DFT results

At the r2SCAN molecular dynamics level, one impact of a neutral 5 eV Cl atom on clean Si(100)-p(2×2) with buckled dimers (incident along the normal, on a line that passes 1.79 Å from Si at the top and 0.84 Å from Si 1.4 Å below the top, slab at 0 K, depths below the host's highest atom, negative above it) (remark: one trajectory, not a mean) shows a potential energy gained by the system at time 59.3 fs of -0.90 eV, a potential energy gained by the system at time 80.6 fs of -0.29 eV, a potential energy gained by the system at time 109.8 fs of 2.40 eV, a potential energy gained by the system at time 151.8 fs of 3.06 eV, a potential energy gained by the system at time 193.8 fs of 1.17 eV and a potential energy gained by the system at time 235.8 fs of 0.14 eV.